Simulation summary

At the DFT (r2SCAN) level, an In atom (bonded to 5 O; 3.55 Å from the defect) at interstitial H (charge +1; as a hydroxyl; nearest metals In at 2.6 Å, In at 2.6 Å, In at 2.7 Å, In at 2.8 Å and Zn at 3.5 Å) in amorphous In-Ga-Zn oxide (In:Ga:Zn = 5:1:6) (remark: not checked against measurements; a learned potential made the glass; includes a lasting rearrangement of the glass; without the cell's charged background, about 0.2 eV higher per unit of positive charge; with the core hole its sign may differ) shows an initial-state In 1s binding-energy shift (relative to its element's mean in the defect-free film) of 0.04 eV and an initial-state In 1s binding-energy shift (relative to the same atom without the defect) of -0.01 eV.